Relaxed structures from a DFT study of the reaction GaMe3 → GaMe2* + Me* (dissociative adsorption) on bare Ge(100), with buckled dimers (p(2×2))

They can include metastable forms and reference structures, such as a clean host or a free molecule. Learned potentials proposed many of the starting structures, and made any amorphous part.

A slab (C3GaGe56H25), relaxed in r2SCAN+rVV10 with the first 32 atoms held:
85
Lattice="11.3135 0 0 0 11.3135 0 0 0 27.5" pbc="T T F"
H 3.683 0.842 6.007
H 9.322 0.855 6
H 4.815 1.974 6.007
H 10.459 1.992 6
H 0.855 3.665 6
H 6.498 3.683 6.007
H 1.992 4.802 6
H 7.63 4.815 6.007
H 3.665 6.511 6
H 9.34 6.498 6.007
H 4.802 7.649 6
H 10.472 7.63 6.007
H 0.842 9.34 6.007
H 6.511 9.322 6
H 1.974 10.472 6.007
H 7.649 10.459 6
Ge 2.828 0 6.938
Ge 8.485 0 6.938
Ge 0 2.828 6.938
Ge 5.657 2.828 6.938
Ge 2.828 5.657 6.938
Ge 8.485 5.657 6.938
Ge 0 8.485 6.938
Ge 5.657 8.485 6.938
Ge 1.414 1.414 8.352
Ge 7.071 1.414 8.352
Ge 4.243 4.243 8.352
Ge 9.899 4.243 8.352
Ge 1.414 7.071 8.352
Ge 7.071 7.071 8.352
Ge 4.243 9.899 8.352
Ge 9.899 9.899 8.352
Ge 11.301 0.006 9.759
Ge 8.529 2.788 9.759
Ge 2.789 2.868 9.76
Ge 0.02 5.638 9.755
Ge 5.65 5.67 9.759
Ge 2.868 8.441 9.76
Ge 8.437 8.533 9.755
Ge 5.658 11.312 9.767
Ge 4.213 1.443 11.101
Ge 7.076 4.21 11.08
Ge 9.883 7.087 11.054
Ge 1.444 9.891 11.083
Ge 9.923 1.397 11.26
Ge 1.401 4.256 11.266
Ge 4.26 7.047 11.259
Ge 7.049 9.922 11.263
Ge 8.496 5.655 12.429
Ge 11.31 8.473 12.437
Ge 5.681 2.815 12.483
Ge 2.842 11.288 12.482
Ge 8.454 0.041 12.715
Ge 0.031 2.801 12.728
Ge 2.856 5.627 12.728
Ge 5.616 8.516 12.711
Ge 9.729 4.175 14.027
Ge 7.142 7.037 13.975
Ge 1.485 7.241 14.032
Ge 9.936 9.837 13.988
Ge 1.625 1.459 14.094
Ge 7.012 1.53 14.065
Ge 4.202 4.037 14.095
Ge 4.128 9.958 14.062
Ge 6.346 4.896 14.844
Ge 10.734 6.237 14.838
Ge 0.77 10.627 14.844
Ge 5.132 0.524 15.291
Ge 8.989 7.985 15.303
Ge 8.047 3.224 15.636
Ge 2.437 8.925 15.636
Ge 3.323 2.338 15.751
H 6.64 10.315 16.606
C 5.904 11.053 16.948
H 5.914 7.531 17.523
H 5.141 10.549 17.542
H 6.411 0.494 17.55
Ga 8.241 8.538 17.573
H 9.372 10.806 17.809
H 7.061 6.378 18.202
C 6.762 7.43 18.206
C 9.187 9.976 18.493
H 10.157 9.613 18.843
H 6.438 7.704 19.21
H 8.619 10.339 19.349

A slab (C3GaGe56H25), relaxed in r2SCAN+rVV10 with the first 32 atoms held:
85
Lattice="11.3135 0 0 0 11.3135 0 0 0 27.5" pbc="T T F"
H 3.683 0.842 6.007
H 9.322 0.855 6
H 4.815 1.974 6.007
H 10.459 1.992 6
H 0.855 3.665 6
H 6.498 3.683 6.007
H 1.992 4.802 6
H 7.63 4.815 6.007
H 3.665 6.511 6
H 9.34 6.498 6.007
H 4.802 7.649 6
H 10.472 7.63 6.007
H 0.842 9.34 6.007
H 6.511 9.322 6
H 1.974 10.472 6.007
H 7.649 10.459 6
Ge 2.828 0 6.938
Ge 8.485 0 6.938
Ge 0 2.828 6.938
Ge 5.657 2.828 6.938
Ge 2.828 5.657 6.938
Ge 8.485 5.657 6.938
Ge 0 8.485 6.938
Ge 5.657 8.485 6.938
Ge 1.414 1.414 8.352
Ge 7.071 1.414 8.352
Ge 4.243 4.243 8.352
Ge 9.899 4.243 8.352
Ge 1.414 7.071 8.352
Ge 7.071 7.071 8.352
Ge 4.243 9.899 8.352
Ge 9.899 9.899 8.352
Ge 11.307 0.008 9.762
Ge 8.534 2.784 9.756
Ge 2.779 2.879 9.761
Ge 0.006 5.651 9.762
Ge 5.65 5.661 9.761
Ge 2.872 8.437 9.756
Ge 8.441 8.531 9.76
Ge 5.664 11.305 9.756
Ge 4.214 1.432 11.07
Ge 7.098 4.214 11.079
Ge 9.87 7.09 11.087
Ge 1.43 9.862 11.079
Ge 9.931 1.405 11.261
Ge 1.389 4.271 11.27
Ge 4.258 7.044 11.258
Ge 7.049 9.925 11.258
Ge 5.657 2.817 12.453
Ge 8.484 5.65 12.476
Ge 11.309 8.475 12.48
Ge 2.825 11.303 12.452
Ge 8.495 0.01 12.703
Ge 0 2.842 12.738
Ge 2.826 5.658 12.733
Ge 5.652 8.48 12.701
Ge 1.581 1.443 14.044
Ge 7.129 1.576 14.045
Ge 4.225 4.079 14.041
Ge 7.213 7.113 14.045
Ge 9.862 9.762 14.048
Ge 4.1 9.868 14.036
Ge 9.752 4.242 14.083
Ge 1.451 7.236 14.086
Ge 5 0.682 14.797
Ge 6.35 4.975 14.834
Ge 0.688 10.633 14.83
Ge 10.627 6.375 14.945
Ge 3.317 2.349 15.636
Ge 8.039 3.284 15.669
Ge 8.882 8.092 15.659
Ge 2.394 8.961 15.662
H 0.239 2.932 16.297
H 3.329 5.89 16.31
C 0.333 3.328 17.311
Ga 1.084 5.141 17.322
C 2.995 5.592 17.308
H 3.604 4.742 17.62
H 0.125 7.601 17.628
H 10.649 3.331 17.757
H 0.978 2.641 17.864
H 10.128 6.417 17.902
H 3.176 6.439 17.973
C 11.201 6.591 17.965
H 0.16 6.543 19.032

A slab (C3GaGe56H25), relaxed in r2SCAN+rVV10 with the first 32 atoms held:
85
Lattice="11.3135 0 0 0 11.3135 0 0 0 27.5" pbc="T T F"
H 3.683 0.842 6.007
H 9.322 0.855 6
H 4.815 1.974 6.007
H 10.459 1.992 6
H 0.855 3.665 6
H 6.498 3.683 6.007
H 1.992 4.802 6
H 7.63 4.815 6.007
H 3.665 6.511 6
H 9.34 6.498 6.007
H 4.802 7.649 6
H 10.472 7.63 6.007
H 0.842 9.34 6.007
H 6.511 9.322 6
H 1.974 10.472 6.007
H 7.649 10.459 6
Ge 2.828 0 6.938
Ge 8.485 0 6.938
Ge 0 2.828 6.938
Ge 5.657 2.828 6.938
Ge 2.828 5.657 6.938
Ge 8.485 5.657 6.938
Ge 0 8.485 6.938
Ge 5.657 8.485 6.938
Ge 1.414 1.414 8.352
Ge 7.071 1.414 8.352
Ge 4.243 4.243 8.352
Ge 9.899 4.243 8.352
Ge 1.414 7.071 8.352
Ge 7.071 7.071 8.352
Ge 4.243 9.899 8.352
Ge 9.899 9.899 8.352
Ge -0.001 0.005 9.763
Ge 8.528 2.785 9.76
Ge 2.783 2.876 9.756
Ge 0.003 5.65 9.764
Ge 5.637 5.671 9.758
Ge 2.871 8.444 9.765
Ge 8.445 8.523 9.754
Ge 5.671 11.304 9.757
Ge 4.222 1.438 11.07
Ge 7.097 4.242 11.068
Ge 9.884 7.11 11.09
Ge 1.433 9.872 11.097
Ge 7.051 9.91 11.25
Ge 9.925 1.392 11.258
Ge 1.395 4.264 11.26
Ge 4.253 7.044 11.272
Ge 5.665 2.839 12.44
Ge 2.842 0.01 12.469
Ge 8.494 5.647 12.451
Ge 0.032 8.462 12.489
Ge 0.008 2.821 12.716
Ge 2.793 5.674 12.737
Ge 5.668 8.475 12.716
Ge 8.527 11.261 12.701
Ge 7.044 1.458 13.98
Ge 4.18 4.071 14.029
Ge 9.851 4.34 13.991
Ge 1.563 1.425 14.061
Ge 7.276 7.137 14.053
Ge 1.35 7.172 14.085
Ge 9.877 9.699 14.081
Ge 4.076 9.824 14.06
Ge 6.247 5.076 14.806
Ge 0.703 10.581 14.831
Ge 4.915 0.649 14.861
Ge 7.974 3.343 15.262
Ge 10.752 6.208 15.311
Ge 2.37 8.879 15.641
Ge 3.261 2.384 15.674
Ge 8.952 8.018 15.72
H 10.637 1.366 16.492
H 0.634 4.61 16.938
C 0.013 5.499 17.071
C 10.249 1.53 17.499
Ga 8.852 2.902 17.487
H 0.587 6.257 17.605
H 10.45 5.252 17.675
H 9.828 0.587 17.86
H 11.071 1.81 18.16
H 8.021 4.939 18.782
C 8.194 3.893 19.037
H 7.234 3.47 19.344
H 8.884 3.836 19.879

A slab (C3GaGe56H25), relaxed in r2SCAN+rVV10 with the first 32 atoms held:
85
Lattice="11.3135 0 0 0 11.3135 0 0 0 27.5" pbc="T T F"
H 3.683 0.842 6.007
H 9.322 0.855 6
H 4.815 1.974 6.007
H 10.459 1.992 6
H 0.855 3.665 6
H 6.498 3.683 6.007
H 1.992 4.802 6
H 7.63 4.815 6.007
H 3.665 6.511 6
H 9.34 6.498 6.007
H 4.802 7.648 6
H 10.472 7.63 6.007
H 0.842 9.34 6.007
H 6.511 9.322 6
H 1.974 10.472 6.007
H 7.648 10.459 6
Ge 2.828 0 6.938
Ge 8.485 0 6.938
Ge 0 2.828 6.938
Ge 5.657 2.828 6.938
Ge 2.828 5.657 6.938
Ge 8.485 5.657 6.938
Ge 0 8.485 6.938
Ge 5.657 8.485 6.938
Ge 1.414 1.414 8.352
Ge 7.071 1.414 8.352
Ge 4.243 4.243 8.352
Ge 9.899 4.243 8.352
Ge 1.414 7.071 8.352
Ge 7.071 7.071 8.352
Ge 4.243 9.899 8.352
Ge 9.899 9.899 8.352
Ge 11.312 0.001 9.767
Ge 8.533 2.78 9.755
Ge 2.789 2.872 9.759
Ge 0.007 5.644 9.758
Ge 5.637 5.676 9.755
Ge 2.868 8.446 9.76
Ge 8.441 8.525 9.759
Ge 5.67 11.307 9.759
Ge 4.211 1.421 11.082
Ge 7.087 4.227 11.054
Ge 9.894 7.103 11.08
Ge 1.443 9.871 11.101
Ge 9.921 1.392 11.262
Ge 1.397 4.266 11.258
Ge 4.256 7.057 11.265
Ge 7.047 9.916 11.259
Ge 5.659 2.838 12.436
Ge 8.474 5.658 12.431
Ge 2.814 0.025 12.483
Ge 11.29 8.498 12.482
Ge 0.041 2.799 12.712
Ge 2.8 5.686 12.727
Ge 5.627 8.512 12.727
Ge 8.517 11.272 12.713
Ge 7.036 1.477 13.985
Ge 4.173 4.073 14.03
Ge 9.831 4.278 13.978
Ge 7.241 7.14 14.029
Ge 1.528 1.356 14.064
Ge 1.455 7.278 14.094
Ge 9.958 9.782 14.063
Ge 4.033 9.856 14.092
Ge 4.891 0.685 14.845
Ge 6.237 5.075 14.836
Ge 10.625 6.42 14.846
Ge 7.983 3.329 15.303
Ge 0.524 10.789 15.291
Ge 3.223 2.388 15.633
Ge 8.923 8.092 15.637
Ge 2.335 8.977 15.75
H 10.27 0.932 16.62
C 11.057 0.244 16.952
H 0.49 0.799 17.521
Ga 8.678 2.743 17.58
H 11.01 3.732 17.57
H 10.61 10.783 17.576
H 7.5 0.493 17.779
C 10.164 3.812 18.259
H 9.872 4.864 18.299
C 7.665 1.328 18.464
H 6.685 1.714 18.758
H 10.487 3.494 19.25
H 8.179 0.962 19.353

A slab (C3GaGe56H25), relaxed in r2SCAN+rVV10 with the first 32 atoms held:
85
Lattice="11.3135 0 0 0 11.3135 0 0 0 27.5" pbc="T T F"
H 3.683 0.842 6.007
H 9.322 0.855 6
H 4.815 1.974 6.007
H 10.459 1.992 6
H 0.855 3.665 6
H 6.498 3.683 6.007
H 1.992 4.802 6
H 7.63 4.815 6.007
H 3.665 6.511 6
H 9.34 6.498 6.007
H 4.802 7.649 6
H 10.472 7.63 6.007
H 0.842 9.34 6.007
H 6.511 9.322 6
H 1.974 10.472 6.007
H 7.649 10.459 6
Ge 2.828 0 6.938
Ge 8.485 0 6.938
Ge 0 2.828 6.938
Ge 5.657 2.828 6.938
Ge 2.828 5.657 6.938
Ge 8.485 5.657 6.938
Ge 0 8.485 6.938
Ge 5.657 8.485 6.938
Ge 1.414 1.414 8.352
Ge 7.071 1.414 8.352
Ge 4.243 4.243 8.352
Ge 9.899 4.243 8.352
Ge 1.414 7.071 8.352
Ge 7.071 7.071 8.352
Ge 4.243 9.899 8.352
Ge 9.899 9.899 8.352
Ge 11.304 0.013 9.757
Ge 8.525 2.788 9.76
Ge 2.782 2.874 9.761
Ge 0.014 5.643 9.761
Ge 5.645 5.666 9.757
Ge 2.871 8.443 9.76
Ge 8.45 8.52 9.757
Ge 5.662 11.307 9.762
Ge 4.218 1.441 11.086
Ge 7.093 4.234 11.078
Ge 9.883 7.086 11.083
Ge 1.433 9.884 11.076
Ge 9.927 1.402 11.26
Ge 1.395 4.259 11.274
Ge 4.256 7.041 11.261
Ge 7.054 9.912 11.25
Ge 0.054 8.443 12.445
Ge 5.668 2.831 12.462
Ge 8.515 5.624 12.456
Ge 2.83 11.308 12.469
Ge 11.302 2.834 12.739
Ge 2.824 5.662 12.738
Ge 5.652 8.487 12.705
Ge 8.485 11.312 12.699
Ge 7.103 1.561 14.044
Ge 7.167 7.02 14.007
Ge 9.929 9.762 13.985
Ge 1.565 1.44 14.066
Ge 4.201 4.07 14.065
Ge 9.766 4.265 14.06
Ge 1.4 7.202 14.061
Ge 4.09 9.861 14.056
Ge 4.971 0.682 14.851
Ge 6.354 4.883 14.86
Ge 0.74 10.596 14.852
Ge 10.859 6.117 15.258
Ge 9.049 7.855 15.351
Ge 8.088 3.24 15.649
Ge 3.269 2.371 15.68
Ge 2.406 8.883 15.655
H 6.304 10.033 16.603
H 7.24 0.178 17.04
H 0.827 4.914 17.097
C 0.024 5.653 17.111
Ga 8.757 9.456 17.129
C 7.063 10.438 17.276
H 10.472 5.233 17.623
H 0.367 6.543 17.639
H 11.222 9.383 17.917
C 10.304 9.858 18.265
H 6.691 10.385 18.302
H 10.462 10.936 18.333
H 10.091 9.493 19.274

A slab (C3GaGe56H25), relaxed in r2SCAN+rVV10 with the first 32 atoms held:
85
Lattice="11.3135 0 0 0 11.3135 0 0 0 27.5" pbc="T T F"
H 3.683 0.842 6.007
H 9.322 0.855 6
H 4.815 1.974 6.007
H 10.459 1.992 6
H 0.855 3.665 6
H 6.498 3.683 6.007
H 1.992 4.802 6
H 7.63 4.815 6.007
H 3.665 6.511 6
H 9.34 6.498 6.007
H 4.802 7.649 6
H 10.472 7.63 6.007
H 0.842 9.34 6.007
H 6.511 9.322 6
H 1.974 10.472 6.007
H 7.649 10.459 6
Ge 2.828 0 6.938
Ge 8.485 0 6.938
Ge 0 2.828 6.938
Ge 5.657 2.828 6.938
Ge 2.828 5.657 6.938
Ge 8.485 5.657 6.938
Ge 0 8.485 6.938
Ge 5.657 8.485 6.938
Ge 1.414 1.414 8.352
Ge 7.071 1.414 8.352
Ge 4.243 4.243 8.352
Ge 9.899 4.243 8.352
Ge 1.414 7.071 8.352
Ge 7.071 7.071 8.352
Ge 4.243 9.899 8.352
Ge 9.899 9.899 8.352
Ge 11.305 0.013 9.757
Ge 8.525 2.788 9.76
Ge 2.782 2.874 9.761
Ge 0.014 5.643 9.762
Ge 5.645 5.667 9.756
Ge 2.871 8.443 9.76
Ge 8.449 8.521 9.757
Ge 5.662 11.307 9.762
Ge 4.218 1.441 11.085
Ge 7.093 4.235 11.077
Ge 9.884 7.088 11.083
Ge 1.434 9.885 11.076
Ge 9.927 1.402 11.26
Ge 1.395 4.258 11.274
Ge 4.256 7.041 11.261
Ge 7.054 9.912 11.25
Ge 0.055 8.444 12.445
Ge 5.667 2.831 12.46
Ge 8.516 5.625 12.455
Ge 2.831 11.309 12.47
Ge 11.302 2.834 12.739
Ge 2.824 5.662 12.737
Ge 5.651 8.486 12.705
Ge 8.484 11.312 12.699
Ge 7.102 1.562 14.042
Ge 7.166 7.019 14.008
Ge 9.928 9.761 13.986
Ge 1.565 1.439 14.066
Ge 4.201 4.069 14.064
Ge 9.766 4.266 14.058
Ge 1.401 7.201 14.061
Ge 4.091 9.861 14.056
Ge 4.971 0.681 14.852
Ge 6.354 4.881 14.859
Ge 0.74 10.596 14.851
Ge 10.859 6.117 15.257
Ge 9.049 7.855 15.352
Ge 8.087 3.239 15.645
Ge 3.268 2.37 15.68
Ge 2.406 8.884 15.654
H 6.308 10.038 16.641
H 7.273 0.185 16.995
H 0.807 4.887 17.091
C 0.024 5.645 17.108
Ga 8.767 9.454 17.135
C 7.086 10.459 17.28
H 10.465 5.247 17.626
H 0.391 6.528 17.632
H 11.241 9.39 17.887
C 10.321 9.831 18.27
H 6.738 10.457 18.316
H 10.46 10.907 18.391
H 10.128 9.41 19.261

A slab (C3GaGe56H25), relaxed in r2SCAN+rVV10 with the first 32 atoms held:
85
Lattice="11.3135 0 0 0 11.3135 0 0 0 27.5" pbc="T T F"
H 3.683 0.842 6.007
H 9.322 0.855 6
H 4.815 1.974 6.007
H 10.459 1.992 6
H 0.855 3.665 6
H 6.498 3.683 6.007
H 1.992 4.802 6
H 7.63 4.815 6.007
H 3.665 6.511 6
H 9.34 6.498 6.007
H 4.802 7.649 6
H 10.472 7.63 6.007
H 0.842 9.34 6.007
H 6.511 9.322 6
H 1.974 10.472 6.007
H 7.649 10.459 6
Ge 2.828 0 6.938
Ge 8.485 0 6.938
Ge 0 2.828 6.938
Ge 5.657 2.828 6.938
Ge 2.828 5.657 6.938
Ge 8.485 5.657 6.938
Ge 0 8.485 6.938
Ge 5.657 8.485 6.938
Ge 1.414 1.414 8.352
Ge 7.071 1.414 8.352
Ge 4.243 4.243 8.352
Ge 9.899 4.243 8.352
Ge 1.414 7.071 8.352
Ge 7.071 7.071 8.352
Ge 4.243 9.899 8.352
Ge 9.899 9.899 8.352
Ge 11.304 0.013 9.757
Ge 8.527 2.786 9.76
Ge 2.783 2.875 9.761
Ge 0.014 5.643 9.761
Ge 5.644 5.665 9.758
Ge 2.868 8.446 9.76
Ge 8.449 8.521 9.757
Ge 5.663 11.308 9.762
Ge 4.214 1.438 11.085
Ge 7.085 4.222 11.077
Ge 9.883 7.086 11.082
Ge 1.421 9.878 11.078
Ge 9.93 1.403 11.262
Ge 1.399 4.262 11.275
Ge 4.254 7.042 11.259
Ge 7.058 9.917 11.25
Ge 8.526 5.602 12.446
Ge 5.66 2.825 12.471
Ge 0.031 8.454 12.455
Ge 2.823 11.303 12.463
Ge 8.484 0.007 12.705
Ge 11.309 2.834 12.739
Ge 2.823 5.669 12.741
Ge 5.657 8.485 12.697
Ge 7.21 7.045 13.985
Ge 9.952 9.807 14.006
Ge 4.095 9.868 14.041
Ge 1.589 1.459 14.069
Ge 7.109 1.565 14.058
Ge 4.218 4.092 14.067
Ge 9.771 4.26 14.063
Ge 1.391 7.207 14.059
Ge 6.375 4.919 14.848
Ge 4.976 0.684 14.853
Ge 0.777 10.619 14.86
Ge 10.851 6.119 15.26
Ge 9.112 7.929 15.353
Ge 2.418 8.885 15.647
Ge 3.291 2.388 15.686
Ge 8.086 3.255 15.653
H 6.925 10.647 16.697
H 5.459 9.659 16.936
H 0.777 4.872 17.097
C 0.01 5.648 17.113
Ga 7.512 8.179 17.138
C 6.479 9.844 17.287
H 10.444 5.271 17.635
H 0.397 6.525 17.631
H 7.64 5.704 17.881
C 7.165 6.609 18.261
H 6.417 10.155 18.332
H 6.092 6.429 18.359
H 7.561 6.804 19.261

A slab (C3GaGe56H25), relaxed in r2SCAN+rVV10 with the first 32 atoms held:
85
Lattice="11.3135 0 0 0 11.3135 0 0 0 27.5" pbc="T T F"
H 3.683 0.842 6.007
H 9.322 0.855 6
H 4.815 1.974 6.007
H 10.459 1.992 6
H 0.855 3.665 6
H 6.498 3.683 6.007
H 1.992 4.802 6
H 7.63 4.815 6.007
H 3.665 6.511 6
H 9.34 6.498 6.007
H 4.802 7.648 6
H 10.472 7.63 6.007
H 0.842 9.34 6.007
H 6.511 9.322 6
H 1.974 10.472 6.007
H 7.648 10.459 6
Ge 2.828 0 6.938
Ge 8.485 0 6.938
Ge 0 2.828 6.938
Ge 5.657 2.828 6.938
Ge 2.828 5.657 6.938
Ge 8.485 5.657 6.938
Ge 0 8.485 6.938
Ge 5.657 8.485 6.938
Ge 1.414 1.414 8.352
Ge 7.071 1.414 8.352
Ge 4.243 4.243 8.352
Ge 9.899 4.243 8.352
Ge 1.414 7.071 8.352
Ge 7.071 7.071 8.352
Ge 4.243 9.899 8.352
Ge 9.899 9.899 8.352
Ge 11.304 0.013 9.757
Ge 8.525 2.788 9.76
Ge 2.782 2.875 9.76
Ge 0.014 5.643 9.761
Ge 5.645 5.666 9.757
Ge 2.871 8.443 9.759
Ge 8.449 8.521 9.757
Ge 5.662 11.307 9.761
Ge 4.217 1.441 11.084
Ge 7.092 4.233 11.078
Ge 9.884 7.087 11.082
Ge 1.432 9.884 11.074
Ge 9.927 1.403 11.26
Ge 1.395 4.259 11.274
Ge 4.255 7.042 11.261
Ge 7.054 9.913 11.25
Ge 0.054 8.444 12.445
Ge 5.667 2.83 12.463
Ge 8.515 5.625 12.454
Ge 2.827 11.309 12.467
Ge 11.302 2.835 12.739
Ge 2.823 5.663 12.737
Ge 5.651 8.488 12.705
Ge 8.485 11.312 12.699
Ge 7.105 1.561 14.046
Ge 7.168 7.022 14.006
Ge 9.929 9.762 13.985
Ge 1.565 1.44 14.065
Ge 4.2 4.07 14.064
Ge 9.767 4.269 14.059
Ge 1.401 7.204 14.061
Ge 4.088 9.865 14.052
Ge 4.97 0.686 14.849
Ge 6.355 4.883 14.856
Ge 0.74 10.597 14.851
Ge 10.86 6.119 15.259
Ge 9.049 7.857 15.353
Ge 8.089 3.242 15.647
Ge 3.267 2.372 15.681
Ge 2.406 8.887 15.654
H 6.283 10.012 16.578
H 7.186 0.162 17.067
H 0.797 4.882 17.097
C 0.022 5.65 17.112
Ga 8.738 9.463 17.123
C 7.025 10.413 17.271
H 10.46 5.266 17.634
H 0.402 6.531 17.631
H 11.21 9.467 17.889
C 10.279 9.903 18.253
H 6.64 10.325 18.29
H 10.396 10.985 18.335
H 10.092 9.515 19.259
